DFT results

Calculations on the complex formed by two interstitial oxygen atoms in cobalt in Fm-3m, No. 225 (3.66 Å pair in a 108-site cell, 6 Co in the first shell of each O, 1 host atom common to both) with r2SCAN yield an O magnetic moment of 0.14 Bohr magnetons. With r2SCAN+rVV10 on rescaled PBEsol geometries, we obtain for atomic oxygen adsorbed on the (111) surface of nickel in Fm-3m, No. 225 (unreconstructed (557) vicinal, 12.0 Å wide terraces separated by A steps (close-packed, square microfacets), O in mid-terrace fcc hollows with 3 bonds to terrace Ni, O–O spacing 7.3 Å parallel to the steps) an O magnetic moment of 0.2 Bohr magnetons.